1. Ti₂W₅ [Fmmm]: EAM (force field) (remark: without LO-TO splitting) top optical phonon 279 cm-1
2. GeSb2SeTe3, sheet, +4% biaxial strain in its plane: HSE06@PBE calculated band gap 0.75 eV
3. Sc2Ge2Te5 [P-3m1], +2% biaxial strain in the (0001) plane: rev-vdW-DF2 volume 29.3 Å³/atom
4. cubic barium titanate, -2.4% uniaxial strain along [110]: SevenNet-l3i5 (machine-learned potential) energy relative to the unstrained cell 6.232 meV/atom, uniaxial stress, positive in tension -6.399 GPa
5. ZnIn2SiO6 [P-6m2]: HSEsol calculated band gap 0.53 eV
6. Fe₂CoPt [R3m]: RPBE density of states within about 0.2 eV of the Fermi level 0.776 states/eV per atom, mean Fermi velocity 3.446 10⁵ m/s, spin polarisation near the Fermi level -56.88 %, largest spin moment on one atom 2.870 μB
7. TiVSi₂ [Pmmm], +3.6% shear strain between [100] and [010]: DFT-r2SCAN calculated band gap 0.00 eV
8. ordered Sb₂S₁.₅Se₁.₅ [P2/m]: PBE+D3(BJ) energy of formation -0.30 eV/atom